Calculated properties

Q: What does r2SCAN with spin-orbit coupling give for ScBiSb2 (R-3m, No. 166)?
A: The r2SCAN+SOC band gap is 0.00 eV and the topologically nontrivial band gap (r2SCAN) is 0.00 eV.

Task: estimate the phonons alone in r2SCAN, at 300 K result for Y3MgN (Pm-3m, No. 221).
Answer: mean free path of conduction electrons at room temperature with the r2SCAN meta-GGA 3.6 nm

Q: What does HSE06 hybrid DFT give for Al2TeO6 (P-31m, No. 162)?
A: The calculated E_g^dir is 3.78 eV, the ρ is 5.57 g cm⁻³ and the decomposition energy (negative if stable) is 93 meV per atom.

Task: estimate the r2SCAN with spin-orbit coupling result for LiPbP (P6_3/mmc, No. 194).
Answer: E_inv (r2SCAN, negative for inverted bands) -0.67 eV

Q: What does r2SCAN meta-GGA give for CaIrO3-type Al2O3 (Cmcm, No. 63)?
A: The magnetic moment per atom is 0.0 μ_B/atom.

Q: What does r2SCAN meta-GGA give for Sr2CaGa6 (P6/mmm, No. 191)?
A: The solar-weighted absorptance of a planar surface is 52 %, the localized surface plasmon resonance quality factor −ε_1/ε_2 at 555 nm is 0.25, the R at 555 nm is 49 %, the daylight transmittance at a film thickness of 10 nm is 39 %, the absolute reflectance anisotropy between polarizations at 555 nm is 21 points and the ratio of the two largest principal plasma energies (smaller/larger) is 1.

Q: What does r2SCAN+rVV10 give for AgSiP (R3m, No. 160)?
A: The mean atomic volume is 20 Å^3/atom.

Q: What does r2SCAN+D4 give for CdCN2 (R-3m, No. 166)?
A: The ε_s is 11.

Q: What does DFT (PBEsol) give for BaZn2Si2 (I4/mmm)?
A: The ρ is 5.46 g cm⁻³ and the total DOS at the Fermi energy is 0.18 per eV per atom.

Task: estimate the r2SCAN+rVV10 result for NbMo2Ga (P4_2/mmc, No. 131).
Answer: ρ 9.43 g cm⁻³, decomposition energy (negative if stable) 34 meV per atom, E_coh 5.68 eV/atom and total DOS at the Fermi energy 0.50 per eV per atom

Q: What does r2SCAN meta-GGA give for Na2MgSi5O12 clinopyroxene?
A: The magnetic moment per atom is 0.0 μ_B/atom.

Task: estimate the r2SCANh result for AgCrGeS4 (Imma, No. 74).
Answer: r2SCANh band gap 0.93 eV and ΔE_g (smallest vertical gap minus band gap, r²SCANh) 0.01 eV